Computed values

Task: estimate the DFT-r2SCAN result for C diffusion along the coincidence interface of Cu(111) with C-terminated 3C-SiC(-1-1-1) (13:9 heterointerface supercell, azimuthal angle 13.9°, misfit strain of -1.4% and -1.4% accommodated in SiC) (remark: this method missed its lab check; an idealized interface).
Answer: energy of the substitutional C above the most stable state of C there 0.14 eV and energy of the interstitial C above the most stable state of C there 0.00 eV

Task: estimate the TASK on r²SCAN geometries result for In2O3 (Ia-3) with Ta on 1.56% of the In sites (4.8×10²⁰ cm⁻³) (periodic array of neutral dopants, site beside 6 O, at the undoped r2SCAN lattice, site symmetry 2, no spin-orbit coupling) (remark: not checked against measurements; another form is close in energy, and other methods may prefer it).
Answer: shift on doping of the lowest level into which the valence band edge splits -0.213 eV, spectral weight of the lowest level into which the valence band edge splits 19 %, shift on doping of the second-lowest level into which the valence band edge splits -0.002 eV and spectral weight of the second-lowest level into which the valence band edge splits 76 %

Task: estimate the r²SCAN+rVV10//rev-vdW-DF2 result for COH* dissociation to CO* + H* at the (111) surface of platinum (remark: not checked against measurements).
Answer: reaction energy (each species adsorbed separately) -0.52 eV

Task: estimate the DFT-r2SCAN result for Al substituting for Hf at the (101) twin boundary in monoclinic HfO2 (substituting for Hf 1.6 Å from the boundary plane, charge -1, one solute atom per 0.82 nm²) (remark: not checked against measurements; no finite-size charge correction).
Answer: segregation energy from a substitutional site in bulk HfO2 (negative if bound) -0.60 eV

Task: estimate the PBE0-D3(BJ)/SMD//B3LYP-D4 result for the aqueous cleavage of the Si-Sb bond of SiH2(OH)-SbH2 (a cluster model of antimony-doped silicon) by water (helped by H3PO4) (extra explicit H2O: 3, etchant: 1 mol/L, pathway: direct, no adduct) (remark: this method missed its lab check; the change with temperature is unreliable).
Answer: log10 of the Eyring rate per bond in s⁻¹ (80 °C, 1 mol/L of etchant) 0.9 and log10 of the Eyring rate per bond in s⁻¹ (160 °C, 1 mol/L of etchant) 1.2

Q: What does DFT-r2SCAN give for brittle cleavage along a (111) sheet of Al solutes occupying Ir lattice sites in Ir [Fm-3m, #225] (3.91 Al atoms/nm² (1 per 4 primitive surface cells), charge-neutral supercell, cleaved between atomic layers 2.22 Å apart)?
A: The rigid separation energy (at a rigid opening of 0.25 Å) is 0.537 J/m², the rigid separation energy (at a rigid opening of 0.45 Å) is 1.330 J/m², the rigid separation energy (at a rigid opening of 0.65 Å) is 2.138 J/m², the rigid separation energy (at a rigid opening of 0.9 Å) is 3.001 J/m², the rigid separation energy (at a rigid opening of 1.4 Å) is 4.120 J/m² and the rigid separation energy (at a rigid opening of 2.2 Å) is 4.834 J/m².

Q: What does PBEsol ΔSCF on r²SCAN+rVV10 geometries give for a Zr atom (in C9H17N2Zr; bonded to 2 N and 5 C, and to O of the surface) of the adsorbed product of the step O-H* + ZrCp(NMe2)3 → O-Zr(C5H5)(NMe2)2* + HNMe2 on am-Ta2O5 with a surface OH concentration of 4.7 per nm² (adsorbed at a surface density of 0.79 × 10¹⁴ per cm²) (remark: not checked against measurements; one small patch, and a learned potential made the glass; the surface is metastable, as it has a lower form; the product may have lower forms; less sure for a transition metal in a compound)?
A: The core-level Zr 3d5/2 binding-energy shift (relative to Zr bonded to 3 N and 5 C in gaseous ZrCp(NMe2)3) is 0.14 eV.

Task: estimate the DFT-PBEsol result for a single Co adatom on Cu(100) with 0.25 ML Zn substituted into the top layer (remark: the same calculation in r2SCAN+rVV10 missed its lab check on metal adatoms; the added element's arrangement is assumed).
Answer: adsorption energy from the free atom (negative if bound) -3.691 eV

Q: What does PBEsol ΔSCF on HSE06 geometries give for a Ga atom (bonded to 2 O at 1.78 to 1.95 Å and 2 N at 1.92 to 1.93 Å; 2.0 Å from the defect's centre; 0.7 Å into the GaN from the interface at the Ga face (0001) of GaN) at an N vacancy (charge -1; 1.3 Å into the GaN from the interface at the Ga face (0001) of GaN) in a stack of GaN/SiO2 heterostructure formed on the polar surfaces of GaN (remark: atoms' shifts narrowly missed their lab check; one small model of the interface; atoms move off their sites)?
A: The core-level Ga 2p binding-energy shift (relative to the same atom without the defect) is -0.26 eV, the initial-state part of the Ga 2p shift (relative to the same atom without the defect) is -0.33 eV and the final-state (screening) part of the Ga 2p shift (relative to the same atom without the defect) is 0.07 eV.

Task: estimate the HSE06 on r²SCAN geometries result for an O atom (neighbours Ga at 1.87 Å (which has 4 O), Zn at 1.98 Å (4 O), In at 2.12 Å (4 O), Zn at 2.20 Å (5 O); 3.85 Å from the defect) at an O vacancy holding one H (charge 0; as H on metal; the missing O was bonded to 2 In and 2 Zn; nearest metals In at 2.0 Å, Zn at 2.1 Å, In at 2.2 Å, Zn at 2.2 Å and Zn at 3.5 Å) in amorphous In-Ga-Zn oxide (In:Ga:Zn = 1:1:2) (remark: a learned potential made the glass; this form is never the stable one in HSE06).
Answer: net s spin on the atom (in its PAW sphere) 0.007 electrons and net p spin on the atom (in its PAW sphere) 0.052 electrons

Q: What does harmonic transition-state theory on r²SCAN+rVV10//rev-vdW-DF2 give for the surface reaction CH2CN_ads → CH2_ads + CN_ads at the Hf/N-terminated (100) surface of HfN (remark: the same calculation in rev-vdW-DF2 missed its lab check on barriers)?
A: The log10 of the forward rate constant in s⁻¹ (200 °C) is -2.0, the log10 of the forward rate constant in s⁻¹ (300 °C) is 0.5, the log10 of the forward rate constant in s⁻¹ (400 °C) is 2.3 and the log10 of the backward rate constant in s⁻¹ (300 °C, per site at unit coverages) is 4.1.

Task: estimate the transition-state theory on RPBE with r²SCAN+rVV10's prefactor result for a single Ag adatom at a square-microfacet (A-type) step on the Al(111) surface (remark: the same calculation in r2SCAN+rVV10 missed its lab check on barriers; only a scale, as the barrier is under 3 kT).
Answer: rate per path of descending the step by a hop (100 °C) 1.2e+11 s⁻¹, rate per path of descending the step by a hop (250 °C) 2.6e+11 s⁻¹ and rate per path of descending the step by a hop (400 °C) 3.8e+11 s⁻¹